Task: estimate the DFT (r2SCAN) result for monoclinic Fe3W7N12 (C2/m, No. 12) (remark: the magnetic order is undecided).
Answer: total magnetic moment per atom 0.5 μB per atom

Q: What does DFT (r2SCAN) give for cubic BaIn2O4 (Fd-3m, No. 227)?
A: The total magnetic moment per atom is 0.0 μB per atom.

Task: estimate the r2SCAN+rVV10 result for SrThZn4Si4 (P4/mmm).
Answer: total magnetic moment per atom 0.0 μB per atom

Q: What does BEEF-vdW give for hexagonal UPtAs (P63/mmc, No. 194) (remark: the magnetic order is undecided)?
A: The total magnetic moment per atom is 0.9 μB per atom.

Task: estimate the DFT (r2SCAN) result for K2ICl2 (I4/m).
Answer: total magnetic moment per atom 0.0 μB per atom

Task: estimate the DFT (r2SCAN) result for hexagonal NaCu2W2Cl9 (P-6, No. 174).
Answer: total magnetic moment per atom 0.0 μB per atom

Q: What does DFT (PBE) give for tetragonal ZrFe4Co6Cu (P4/mmm, No. 123)?
A: The total magnetic moment per atom is 1.6 μB per atom.

Q: What does r2SCAN+U give for orthorhombic Cs2MnF4 (cesium tetrafluoromanganate(II)) (Pnma, No. 62) (remark: the magnetic order is undecided)?
A: The total magnetic moment per atom is 0.0 μB per atom.

Q: What does DFT (PBE) give for orthorhombic CsNaFe2O4 (Pma2, No. 28)?
A: The total magnetic moment per atom is 0.0 μB per atom.

Q: What does r2SCAN+rVV10 give for cubic Ta3Ni2Si (Fd-3m, No. 227)?
A: The total magnetic moment per atom is 0.0 μB per atom.

Q: What does DFT (r2SCAN) give for hexagonal ZrTiTaB6 (P63/mmc, No. 194)?
A: The total magnetic moment per atom is 0.0 μB per atom.

As measured, EuRh3B2 (phase not stated) has a saturation moment per atom of 0.0933 μB (ground state).
Task: estimate the DFT (r2SCAN) result for hexagonal EuRh3B2 (P6/mmm, No. 191).
Answer: total magnetic moment per atom 1.2 μB per atom

Q: What does r2SCAN+rVV10 give for monoclinic Au2ReCl6 (P21/c, No. 14)?
A: The total magnetic moment per atom is 0.0 μB per atom.

Q: What does DFT (r2SCAN) give for monoclinic La(SeO4)Br (C2/m, No. 12)?
A: The total magnetic moment per atom is 0.0 μB per atom.

Q: What does r2SCAN+rVV10 give for monoclinic Pt4Se3Cl2 (C2/c, No. 15)?
A: The total magnetic moment per atom is 0.0 μB per atom.

Task: estimate the DFT (r2SCAN) result for hexagonal CsLiPt (P63/mmc, No. 194).
Answer: total magnetic moment per atom 0.0 μB per atom

Task: estimate the r2SCAN+rVV10 result for tetragonal Li2BaSb2 (I4/mmm, No. 139).
Answer: total magnetic moment per atom 0.0 μB per atom

Q: What does r2SCAN+rVV10 give for triclinic Pb(PF6)F (P-1, No. 2)?
A: The total magnetic moment per atom is 0.0 μB per atom.

Task: estimate the r2SCAN+rVV10 result for orthorhombic SiH2Br2 (Fdd2, No. 43).
Answer: total magnetic moment per atom 0.0 μB per atom

Task: estimate the r2SCAN+U+rVV10 result for Na2Ti3Cl8 (R-3m) (remark: the magnetic order is undecided).
Answer: total magnetic moment per atom 0.2 μB per atom

Task: estimate the DFT (r2SCAN) result for Li2NpN2 (P-3m1).
Answer: total magnetic moment per atom 0.0 μB per atom

Q: What does DFT (r2SCAN) give for tetragonal MnPtAs (P4/nmm, No. 129)?
A: The total magnetic moment per atom is 1.4 μB per atom.

Task: estimate the r2SCAN+rVV10 result for monoclinic Tl4GeTe3 (Cc, No. 9).
Answer: total magnetic moment per atom 0.0 μB per atom

Task: estimate the hybrid DFT (HSE06) result for K3P (P63/mmc).
Answer: total magnetic moment per atom 0.0 μB per atom

Q: What does r2SCAN+rVV10 give for trigonal AgSbCl (P-3m1, No. 164)?
A: The total magnetic moment per atom is 0.0 μB per atom.

Q: What does DFT (PBE) give for cubic K2NaMoF6 (Fm-3m, No. 225)?
A: The total magnetic moment per atom is 0.0 μB per atom.

Q: What does DFT (r2SCAN) give for AcCu3Mn4O12 (Im-3)?
A: The total magnetic moment per atom is 0.5 μB per atom.

Task: estimate the DFT (PBE) result for NaVCl3 (Cmcm).
Answer: total magnetic moment per atom 0.0 μB per atom

Task: estimate the DFT (r2SCAN) result for tetragonal LiGaH4 (lithium gallium hydride) (I-4, No. 82).
Answer: total magnetic moment per atom 0.0 μB per atom

Task: estimate the r2SCAN+rVV10 result for monoclinic Cs3Sb7 (P21, No. 4).
Answer: total magnetic moment per atom 0.0 μB per atom

Task: estimate the r2SCAN+U result for monoclinic Li3V2O5 (C2/m, No. 12).
Answer: total magnetic moment per atom 0.0 μB per atom

Task: estimate the DFT (PBE) result for rhombohedral Sr2Co17 (R-3m, No. 166).
Answer: total magnetic moment per atom 1.4 μB per atom